[r2SCAN ΔSCF on r2SCAN+rVV10 geometries] hydroxylated monoclinic HfO2(-111), with 2.3 terminal OH and 2.3 bridging OH per nm², surface Hf atom (bonded to 6 O, and to Cl of the adsorbate; 1.9 Å below the adsorbate-free surface's top heavy atom; one of 3 alike) beside reacted GeCl4 (split into Cl3Ge (on Hf and O) and Cl (on Hf)), coverage 0.76 per nm² (remark: its lab check passed, but had no case like this; other products may be lower; less sure for a transition metal in a compound): core-level Hf 4f7/2 binding-energy shift (relative to the substrate's own line) = 0.09 eV, initial-state part of the Hf 4f7/2 shift (relative to the substrate's own line) = 0.05 eV, final-state (screening) part of the Hf 4f7/2 shift (relative to the substrate's own line) = 0.04 eV